Computed values

GaAs (F-43m) with Hg replacing 3.12% of the Ga atoms (6.9×10²⁰ cm⁻³), periodic array of neutral dopants, at the undoped r2SCAN lattice by DFT (r2SCAN) => mean stress-free linear lattice strain 0.221 %, (Δa/a)/N_dopant 3.22 Å^3